Compound & Space group & System & Method & Remark & Result \\
\hline
amorphous InGaZnO$_{4}$ with a surface OH density of 6.9 nm⁻² & - & N atom (in C4H12HfN2; bonded to 2 C and Hf, and to Ga of the surface) of the adsorbed product of the step O-H* + O-Hf(NMe2)3* → (O)2Hf(NMe2)2* + HNMe2 (earlier: Hf(NMe2)4 binds at O-H and loses NMe2 as HNMe2), coverage 0.86 per nm² & HSE06 ΔSCF on r²SCAN+rVV10 geometries & not checked against measurements; one small patch, and a learned potential made the glass; the surface is metastable, as it has a lower form; the product may have lower forms & N 1s XPS peak shift in binding energy, with N bonded to 2 C and one Hf in vapor-phase Hf(NMe2)4 set to zero 0.27 eV \\
Ge(100)-(2×1) with every dimer capped by one OH and one H, the OH groups aligned on one side of the row & - & N atom (in C4H13N2Si; bonded to 2 C and Si) of the adsorbed product of the step O-H* + SiH(NMe2)3 → O-SiH(NMe2)2* + HNMe2, coverage 0.78 per nm² & HSE06 ΔSCF on r²SCAN+rVV10 geometries & not checked against measurements; the product may have lower forms & E$_{B}$(N 1s) − E$_{B}$(N 1s, N bonded to 2 C and Si in gas-phase SiH(NMe2)3) -0.78 eV \\
GaN & - & $\mathrm{Rh_{i}}$, charge -1, atom: N with 3 Ga at 1.85 to 1.95 Å and 1 Rh at 2.08 Å, 2.1 Å from the defect & r²SCAN ΔSCF & such values missed their lab check & binding-energy shift of the N 1s photoemission peak from its position in the defect-free material -1.46 eV; initial-state N 1s binding-energy shift with respect to the pristine crystal -1.20 eV; screening contribution to the N 1s binding-energy shift with respect to the pristine crystal -0.26 eV \\
gaseous 1,2,4-triazole & - & N atom (bonded to H, C and N), isolated molecule & all-electron r²SCAN ΔSCF on r²SCAN+rVV10 geometries & - & N 1s XPS peak shift in binding energy, referenced to N with 3 bonded H neighbours in NH$_{3}$ vapour 2.12 eV \\
TiN(001)–amorphous HfO$_{2}$–TiN(001) junction & - & N atom (bonded to 6 Ti at 1.97 to 2.46 Å; 2.1 Å from the defect's centre; 4.0 Å into the electrode from the electrode's other outer plane) at interstitial O (3.2 Å into the electrode from the electrode's outer plane) in a stack & LAK ΔSCF on r²SCAN geometries & atoms' shifts narrowly missed their lab check; one small model of the interface; the stack has a lower, rebuilt form & N 1s binding energy shift with respect to the same atom without the defect -0.83 eV \\
AlN & - & $\mathrm{Sc_{Al}}$-$\mathrm{Sc_{Al}}$ pair, charge 0, atom: N with 2 Al at 1.85 to 1.86 Å and 2 Sc at 2.03 to 2.06 Å, 2.0 Å from the defect & PBEsol ΔSCF on r²SCAN geometries & such values missed their lab check & binding-energy shift of the N 1s photoemission peak from its position in the defect-free material -0.50 eV \\
rhombohedral LaAlO3 & R-3c & N on O's site next to Sr on La's site, charge +2, atom: N with 2 O at 1.46 to 1.52 Å, 1 Al at 1.83 Å, 1 La at 2.40 Å and 1 Sr at 2.64 Å, part of the defect & r²SCAN ΔSCF & such values missed their lab check & N 1s binding energy minus that of nitrogen substituting for oxygen in charge state -1 6.61 eV; initial-state contribution to the N 1s core-level shift relative to substitutional N on the O site in charge state -1 5.90 eV; core-hole screening contribution to the N 1s binding-energy shift with respect to substitutional N_O with charge -1 0.71 eV \\
HfO$_{2}$($\bar{1}$11) (monoclinic, hydroxylated, 2.3 terminal OH nm⁻² + 2.3 bridging OH nm⁻²) & - & N atom (bonded to 2 H and C, and to Hf of the surface; donating an H bond to O) of intact adsorbed MeNH2, coverage 0.76 per nm² & HSE06 ΔSCF on r²SCAN+rVV10 geometries & not checked against measurements & core-level N 1s binding-energy shift (relative to N bonded to 2 H and C in gaseous MeNH2) -0.35 eV \\
clean Cu(111) surface & - & N atom (in NH; bonded to H, and to 3 Cu of the surface) of the adsorbed product of the step NH2* → NH* + H* (earlier: NH2 is adsorbed alone), coverage 1.14 per nm² & RPBE ΔSCF on r²SCAN+rVV10 geometries & not checked against measurements; the product may have lower forms & E$_{B}$(N 1s) + Φ(adsorbate-free surface) − E$_{B}$(N 1s of N bonded to 3 H in gas-phase NH$_{3}$) -4.46 eV \\
Si$_{3}$N$_{4}$/GaN (polar faces) & - & N atom (bonded to 4 Ga at 1.88 to 2.03 Å; 2.9 Å from the defect's centre; 3.2 Å into the GaN from the interface at the N face (000-1) of GaN) at interstitial H (charge +1; 5.2 Å into the GaN from the interface at the N face (000-1) of GaN) in a stack & HSE06 ΔSCF & atoms' shifts narrowly missed their lab check; one small model of the interface & N 1s core-level shift relative to the mean binding energy inside defect-free GaN 0.87 eV \\
Mo(110) surface with a 1/2 ML (2×1) oxygen overlayer in threefold sites & - & N atom (in C4H10N; bonded to 2 C, and to 2 Mo of the surface) of reacted Hf(NEt2)4 (split into C12H30HfN3 (on O) and C4H10N (on Mo)), coverage 0.55 per nm² & PBEsol ΔSCF on r²SCAN+rVV10 geometries & not checked against measurements; other products may be lower & core-level N 1s binding-energy shift (relative to N bonded to 2 C and Hf in gaseous Hf(NEt2)4, after adding the adsorbate-free surface's work function) 0.68 eV \\
bare β-Ga2O3(010) & - & N atom (bonded to 2 C and Si, and to Ga of the surface; one of 2 alike) of intact adsorbed SiMe2(NMe2)2, coverage 0.73 per nm² & HSE06 ΔSCF on r²SCAN+rVV10 geometries & not checked against measurements; the surface is metastable, as it has a lower form; at best metastable, as a reacted form is lower & N 1s photoemission peak shift on the binding-energy scale, taking N coordinated to 2 C and one Si in vapor-phase SiMe2(NMe2)2 as zero 2.45 eV \\